Calculated properties

When MgSnBi2 in I-42d is calculated with HSE06 with spin-orbit coupling, the theoretical band gap is 0.00 eV. When NbVO5 in P4/n is calculated with r²SCAN+rVV10, the theoretical band gap is 2.30 eV. We ran HSE on PtSbAs in P2_13 and found that its theoretical band gap is 0.40 eV. When ilmenite-type ZnSiO3 in R-3 is calculated with HSE, the theoretical band gap is 5.96 eV. When Zr19N20 in P21/m is calculated with r²SCAN, the theoretical band gap is 0.00 eV. We ran r²SCAN+rVV10 on CsLiCdGeP4 in I-4 and found that its theoretical band gap is 1.81 eV. When Li3PSe4 in Pmn2_1 is calculated with HSE, the theoretical band gap is 2.89 eV. We ran HSE on Ba2ScCl7 in P4_2/m and found that its theoretical band gap is 5.47 eV. We ran HSE on Mg2ThTe4 in Pnma and found that its theoretical band gap is 0.74 eV. We ran HSE on YAsS in Cmce and found that its theoretical band gap is 0.00 eV. We ran HSE on CaSe in P6_3/mmc and found that its theoretical band gap is 2.77 eV. Experiment gives CaSe (NaCl type, Fm-3m) a band gap of 3.85 eV (single crystal, 2 K, indirect, X conduction band to Gamma valence band). We ran HSE on CoSc9Al2Ta3Nb9O48 in P1 and found that its theoretical band gap is 3.18 eV.